DFT results

Crystal & Space group & Case & Theory & Remark & Result \\
\hline
HfNi$_{2}$Si$_{2}$ & I4/mmm, no. 139 & Zn dopant on a Si site (Zn$_{Si}$), 1-in-10 replacement & BEEF-vdW & - & DOS within ~0.4 eV of E$_{F}$ 0.602 states/eV per atom \\
Ca4Zr3TaN8 & R-3m & O substituting for N (next to 3 Ca and 3 Zr), 1 in 16 & hybrid DFT (HSE06) & - & DOS within ~0.4 eV of E$_{F}$ 0.145 states/eV per atom \\
Hf$_{2}$GaC & R3m, no. 160 & neutral Hf-on-Ga antisite (Hf$_{Ga}$), 28 atoms/cell & DFT (LDA) & - & DOS within ~0.4 eV of E$_{F}$ 0.470 states/eV per atom \\
CaMg$_{2}$Cu$_{2}$ & I4/mmm, no. 139 & - & r²SCAN+D3(BJ) & - & DOS within ~0.4 eV of E$_{F}$ 0.437 states/eV per atom \\
AgSnBi & R$\bar{3}$m, no. 166 & - & vdW-DF-cx & - & DOS within ~0.4 eV of E$_{F}$ 0.290 states/eV per atom \\
In$_{4}$AsSb$_{3}$ & P$\bar{1}$, no. 2 & - & DFT (LDA) & - & DOS within ~0.4 eV of E$_{F}$ 0.554 states/eV per atom \\
nickel disilicide & I4/mmm, no. 139 & Co dopant on a Ni site (Co$_{Ni}$), (001)-oriented, in-plane biaxial strain of -0.75%, 1 of 8 sites doped & TPSS & - & DOS within ~0.4 eV of E$_{F}$ 0.259 states/eV per atom \\
Fr2CuF5 & P4/mmm & O substituting for F (5-fold site), 5% O & DFT (PBEsol) & doubtful: the cells may differ in a second way, such as a distortion that only some of them made, so their differences needn't come from the stated change & DOS within ~0.4 eV of E$_{F}$ 0.281 states/eV per atom; near-E$_{F}$ spin polarization 66.50 %; net spin magnetisation per cell 2.995 Bohr magnetons; largest on-site spin moment 1.043 Bohr magnetons \\
antiperovskite Co$_{3}$SnC & Pm$\bar{3}$m, no. 221 & - & r²SCAN+rVV10 & - & DOS within ~0.4 eV of E$_{F}$ 0.458 states/eV per atom; near-E$_{F}$ spin polarization -32.93 %; largest on-site spin moment 1.000 Bohr magnetons \\
Mg$_{2}$PdAu$_{4}$Zn & P4/mmm, no. 123 & neutral Pd-on-Au antisite (Pd$_{Au}$), 32 atoms/cell & DFT (PBEsol) & - & DOS within ~0.4 eV of E$_{F}$ 0.313 states/eV per atom \\
Co$_{5}$Ge$_{3}$ & P6$_{3}$/mcm, no. 193 & Pb dopant on a Ge site (Pb$_{Ge}$), 1-in-12 replacement & HISS & doubtful: the run may have ended in a false, metastable or unconverged electronic or spin state & DOS within ~0.4 eV of E$_{F}$ 0.157 states/eV per atom; near-E$_{F}$ spin polarization 27.74 %; net spin magnetisation per cell 27.99 Bohr magnetons; largest on-site spin moment 1.918 Bohr magnetons \\
La$_{2}$Ir$_{4}$GaAs$_{3}$ & P$\bar{4}$m2, no. 115 & neutral Ir-on-La antisite (Ir$_{La}$), 30 atoms/cell & DFT (r2SCAN) & - & DOS within ~0.4 eV of E$_{F}$ 0.488 states/eV per atom \\
SrCuGe & P$\bar{6}$m2, no. 187 & neutral He interstitial defect (He$_{i}$), 24 atoms/cell & hybrid DFT (HSE06) & doubtful & DOS within ~0.4 eV of E$_{F}$ 0.408 states/eV per atom \\
NbMoS2Se2 & P-1 & - & DFT (PBEsol) & - & DOS within ~0.4 eV of E$_{F}$ 0.565 states/eV per atom \\
V$_{2}$Te & P4/nmm, no. 129 & Br dopant on a Te site (Br$_{Te}$), 1-in-8 replacement & DFT (r2SCAN) & - & DOS within ~0.4 eV of E$_{F}$ 0.777 states/eV per atom \\
Pt3PdCo2Si6 & Pmm2 & - & SOGGA & - & DOS within ~0.4 eV of E$_{F}$ 0.309 states/eV per atom \\
CaBe2Ge2-type YIr$_{2}$Si$_{2}$ & - & Zn dopant on a Si site (Zn$_{Si}$) (5-fold site), 12.5% Zn-doped & DFT (r2SCAN) & - & DOS within ~0.4 eV of E$_{F}$ 0.437 states/eV per atom \\
MgScAu4Al2 & R-3m & neutral Au vacancy (next to 4 Al, 6 Au, 3 Mg and 1 Sc), 32-atom cell & DFT (PBEsol) & - & DOS within ~0.4 eV of E$_{F}$ 0.404 states/eV per atom \\
RuPt$_{6}$Pd & P4/mmm, no. 123 & Cu dopant on a Pd site (Cu$_{Pd}$), 1-in-4 replacement & HISS & - & DOS within ~0.4 eV of E$_{F}$ 0.802 states/eV per atom \\
In$_{3}$Ga$_{3}$N$_{4}$As$_{2}$ & P3m1, no. 156 & neutral As-on-Ga antisite (As$_{Ga}$) (site 2 of 3), 36 atoms/cell & DFT (PBEsol) & - & DOS within ~0.4 eV of E$_{F}$ 0.203 states/eV per atom \\
Ge3Si8C & Cm & neutral Ge vacancy (next to 1 C), 36-atom cell & DFT (LDA) & - & DOS within ~0.4 eV of E$_{F}$ 0.172 states/eV per atom \\
Sc$_{6}$WSi$_{7}$ & C2/c, no. 15 & pair in the far arrangement & hybrid DFT (HSE06) & doubtful: the average over energy may be far from the value at the Fermi level itself, and can even change the other way & DOS within ~0.4 eV of E$_{F}$ 0.375 states/eV per atom \\
Pt$_{2}$AlIn$_{2}$ & Cm, no. 8 & - & HISS & - & DOS within ~0.4 eV of E$_{F}$ 0.179 states/eV per atom \\
tantalum disilicide & P3$_{1}$12, no. 151 & Al dopant on a Ta site (Al$_{Ta}$), 1-in-9 replacement & DFT (PBEsol) & doubtful: the average over energy may be far from the value at the Fermi level itself, and can even change the other way & DOS within ~0.4 eV of E$_{F}$ 0.290 states/eV per atom \\